Simulation summary

B1 MgO with 2 substitutional Be on the Mg sublattice per 16-formula-unit supercell, one quasi-random cell, (001) film at 0% biaxial strain, space group Cm, pseudocubic axes a ≤ b, single domain at 0 K and fixed strain; PBEsol (remark: not checked against measurements; r2SCAN+rVV10 missed a lab check of how strain shifts anatase's soft mode; r2SCAN+rVV10 misses the rise in permittivity seen in real (Be,Mg)O films); through-thickness polarization induced by a 1 MV/cm field (polarity with the stronger response): 0.81 μC/cm2; stored energy density at an out-of-plane field of 1 MV/cm in the softer direction: 0.41 J/cm³
clean Ru(0001), (1-ethyl-1,4-cyclohexadiene)(ethylbenzene)ruthenium adsorbed on a full inhibitor layer of (dimethylamino)trimethylsilane (bound by SiMe3(NMe2) → SiC5H14N* + ½ H2; 1.9 per nm²), less one molecule per cell,, 1.57 nm² cell; optB88-vdW//r²SCAN+rVV10 (remark: not checked against measurements); E_ads of the molecule (negative = bound): -1.22 eV
gas-phase reaction TaI → Ta + I; a collision-limit estimate on ωB97M(2)//PBE0-D3(BJ) (remark: not checked against measurements; spin-orbit coupling is treated only roughly; a ground state's spin is unsure); maximum possible log10 k∞ at 200 °C, k∞ in s⁻¹: -13.5; maximum possible log10 k∞ at 300 °C, k∞ in s⁻¹: -8.7; maximum possible log10 k∞ at 400 °C, k∞ in s⁻¹: -5.3
GaSb in F-43m, 30° Shockley partial, Burgers vector 1/6⟨112⟩, line along ⟨110⟩, glide plane (111), core structure: Ga core: glide set, with its core atoms paired along the line; Sb core: glide set, unreconstructed, dipole array with cores 21 Å apart; dielectric-dependent r²SCAN hybrid on r²SCAN geometries (remark: not checked against measurements; the cell has little or no gap, so it may not be converged; an electronic state is unsure); average line energy of the Ga- and Sb-terminated dislocation cores, sum of core, elastic strain and fault terms: 0.379 eV/Å
wurtzite aluminum nitride, arsenic atom occupying an aluminum lattice site, charge -2, As relaxed off the site, no free-carrier scattering, averaged over directions; PBEsol (partly with r²SCAN force constants) + T-matrix and Boltzmann transport (remark: the same calculation in r2SCAN missed its lab check on dopants that give free carriers; the defect's scattering is probably a little low; from a small supercell, whose images affect the defect strongly); defect concentration for a 10% reduction in lattice thermal conductivity at room temperature: 1.8e+18 cm^-3; defect concentration for a 50% reduction in lattice thermal conductivity at room temperature: 2.5e+19 cm^-3
α-cristobalite SiO2(101) with 4.9 Si-H per nm², etch step (*O)3SiH + HF(g) + HF(g) → (*O)3SiF + HF(g) + H2(g) (HF replacing H, with a second HF as the proton's relay), 1.63 nm² cell; r²SCAN+rVV10 (remark: charges from the smooth valence density); transition-state Bader charge q of the reacting silicon atom: 3.19 e
shorted thin-film capacitor of wurtzite-structured Zn0.67Mg0.33O(0001) with N-terminated NbN(111) as top and bottom electrodes, 8 cation planes thick, ordered alloy with zigzag chains of the rarer cation, rock-salt NbN strained to fit the film, abrupt single-domain model; PBEsol with a finer k-mesh on r²SCAN+rVV10 geometries (remark: the same calculation in r2SCAN+rVV10 missed its lab check; an electrode reconstructed; a band edge is near the Fermi level in r2SCAN+rVV10, so carriers may spill into the film; includes any change in the interface's bonding); ΔφBn on switching P from pointing toward the electrode to pointing away from it: -0.17 eV
gaseous B(OiPr)2, name: diisopropoxoboron; binary-encounter-Bethe (BEB) theory on Hartree-Fock orbitals with an ωB97M-V threshold (remark: not checked against measurements); peak electron-impact TICS: 19.9 Å²; electron energy at the ionization cross section maximum: 80 eV